DFT results

At the r²SCAN+rVV10 level, PbHgCl4 (space group No. 15) shows a mean Bader charge on lead atoms of 1.38 e, a mean Bader charge on mercury atoms of 0.95 e and a mean Bader charge on chlorine atoms of -0.58 e.
According to r2SCAN meta-GGA, NaPbBrF2 (space group No. 99) has a mean Bader charge on sodium atoms of 0.90 e, a mean Bader charge on lead atoms of 1.48 e, a mean Bader charge on bromine atoms of -0.73 e and a mean Bader charge on fluorine atoms of -0.82 e.
According to r2SCAN meta-GGA, SrPd4Zn2Al (space group R-3m) has a mean Bader charge on strontium atoms of 1.38 e, a mean Bader charge on palladium atoms of -0.96 e, a mean Bader charge on zinc atoms of 0.29 e and a mean Bader charge on aluminum atoms of 1.90 e.
At the r²SCAN+U level, RbVOF3 (space group No. 55) shows a mean Bader charge on rubidium atoms of 0.92 e, a mean Bader charge on vanadium atoms of 2.23 e, a mean Bader charge on oxygen atoms of -0.87 e and a mean Bader charge on fluorine atoms of -0.76 e.